Calculated properties

r2SCAN gives an O atom (bonded to 2 In and 1 Ga; 2.87 Å from the defect) at interstitial H (charge -1; as H on metal; nearest metals Ga at 1.6 Å, Zn at 1.7 Å, Ga at 3.1 Å, Ga at 3.1 Å and Ga at 3.1 Å) in underdense amorphous InGaZnO<sub>4</sub> of density 5.53 g/cm³ (remark: such values missed their lab check; a learned potential made the glass; usually not the lowest form at this charge) a quadrupole coupling C_Q of ¹⁷O of 4.31 MHz and a field-gradient asymmetry η of 0.72.

r2SCAN gives an O atom (bonded to 4 In; 2.60 Å from the defect) at interstitial H (charge -1; as H on metal; nearest metals In at 1.8 Å, In at 1.8 Å, In at 3.2 Å, In at 3.3 Å and In at 3.5 Å) in amorphous In-Ga-Zn oxide (In:Ga:Zn = 10:1:1) (remark: such values missed their lab check; a learned potential made the glass; usually not the lowest form at this charge; includes a lasting rearrangement of the glass) a quadrupole coupling C_Q of ¹⁷O of 2.60 MHz and a field-gradient asymmetry η of 0.44.